When RbInBr₆ [P1] is calculated with r2SCAN + SOC, the valence spin splitting is 82 meV, the valence spin splitting coefficient α is 0.67 eV Å and the conduction spin splitting is 7 meV.
We ran r2SCAN + SOC on Zn₃SnS₂F₆ [P-3m1] and found that its valence spin splitting is 0.00 meV, its valence spin splitting coefficient α is 0.00 eV Å, its conduction spin splitting is 0.00 meV and its conduction spin splitting coefficient α is 0.00 eV Å.
We ran r2SCAN + SOC on CaCd₂Cl₆ [R3] and found that its valence spin splitting is 21 meV and its conduction spin splitting is 0.00 meV.
When SnAs4S7 [P21/m] is calculated with r2SCAN + SOC, the valence spin splitting is 0.00 meV, the valence spin splitting coefficient α is 0.00 eV Å, the conduction spin splitting is 0.00 meV and the conduction spin splitting coefficient α is 0.00 eV Å.
We ran r2SCAN + SOC on BaSr₃Ca₂Mo₂O₁₂ [R3m] and found that its valence spin splitting is 0.00 meV and its conduction spin splitting is 0.00 meV.
We ran r2SCAN + SOC on SrPbU₂O₈ [R-3m] and found that its valence spin splitting is 0.00 meV, its valence spin splitting coefficient α is 0.00 eV Å, its conduction spin splitting is 0.00 meV and its conduction spin splitting coefficient α is 0.00 eV Å.
When lithium yttrium molybdate [P-1] is calculated with r2SCAN + SOC, the valence spin splitting is 0.00 meV, the valence spin splitting coefficient α is 0.00 eV Å, the conduction spin splitting is 0.00 meV and the conduction spin splitting coefficient α is 0.00 eV Å.
We ran r2SCAN + SOC on Ba4Zn3F14 [P-62m] and found that its valence spin splitting is 0.00 meV and its conduction spin splitting is 0.00 meV.
We ran r2SCAN + SOC on Zn₂VO₄(OH) [Pnma] and found that its valence spin splitting is 0.00 meV, its valence spin splitting coefficient α is 0.00 eV Å, its conduction spin splitting is 0.00 meV and its conduction spin splitting coefficient α is 0.00 eV Å.
When KCdSbBr₆ [P312] is calculated with r2SCAN + SOC, the valence spin splitting is 15 meV and the conduction spin splitting is 350 meV.
When C6H18N2O6S2Zn [C2/c] is calculated with r2SCAN + SOC, the valence spin splitting is 0.00 meV, the valence spin splitting coefficient α is 0.00 eV Å, the conduction spin splitting is 0.00 meV and the conduction spin splitting coefficient α is 0.00 eV Å.
When CdBeS₂ [Pmc2₁] is calculated with r2SCAN + SOC, the valence spin splitting is 0.00 meV and the conduction spin splitting is 0.00 meV.
When In₂HfF₆ [P-3m1] is calculated with r2SCAN + SOC, the valence spin splitting is 0.00 meV, the valence spin splitting coefficient α is 0.00 eV Å, the conduction spin splitting is 0.00 meV and the conduction spin splitting coefficient α is 0.00 eV Å.
When C₃H₁₀N₂O₂ [Pna2₁] is calculated with r2SCAN + SOC, the valence spin splitting is 0.00 meV and the conduction spin splitting is 0.00 meV.
When C₁₃H₃BBr₆F₂N₂S [P-1] is calculated with r2SCAN + SOC, the valence spin splitting is 0.00 meV, the valence spin splitting coefficient α is 0.00 eV Å, the conduction spin splitting is 0.00 meV and the conduction spin splitting coefficient α is 0.00 eV Å.
We ran r2SCAN + SOC on AgCd₂PaO₆ [C2/m] and found that its valence spin splitting is 0.00 meV, its valence spin splitting coefficient α is 0.00 eV Å, its conduction spin splitting is 0.00 meV and its conduction spin splitting coefficient α is 0.00 eV Å.
We ran r2SCAN + SOC on AlVO4 [Cmcm] and found that its valence spin splitting is 0.00 meV, its valence spin splitting coefficient α is 0.00 eV Å, its conduction spin splitting is 0.00 meV and its conduction spin splitting coefficient α is 0.00 eV Å.
When sodium zinc orthosilicate [Pc] is calculated with r2SCAN + SOC, the valence spin splitting is 3 meV and the conduction spin splitting is 0.00 meV.
When C₁₆H₁₄N₂OS₂ [C2] is calculated with r2SCAN + SOC, the valence spin splitting is 0.00 meV and the conduction spin splitting is 0.00 meV.
When hexagonal barium iodide is calculated with r2SCAN + SOC, the valence spin splitting is 0.00 meV and the conduction spin splitting is 0.00 meV.
When Cs₂AgCdCl₅ [Cmc2₁] is calculated with r2SCAN + SOC, the valence spin splitting is 84 meV, the valence spin splitting coefficient α is 0.49 eV Å and the conduction spin splitting is 0.00 meV.
When Cs2CeAg2S4 [C2/m] is calculated with r2SCAN + SOC, the valence spin splitting is 0.00 meV, the valence spin splitting coefficient α is 0.00 eV Å, the conduction spin splitting is 0.00 meV and the conduction spin splitting coefficient α is 0.00 eV Å.
We ran r2SCAN + SOC on KNa₇Pb₂O₇ [P2₁/c] and found that its valence spin splitting is 0.00 meV, its valence spin splitting coefficient α is 0.00 eV Å, its conduction spin splitting is 0.00 meV and its conduction spin splitting coefficient α is 0.00 eV Å.
When Ba4Ir3TaO12 [R-3m] is calculated with r2SCAN + SOC, the valence spin splitting is 0.00 meV, the valence spin splitting coefficient α is 0.00 eV Å, the conduction spin splitting is 0.00 meV and the conduction spin splitting coefficient α is 0.00 eV Å.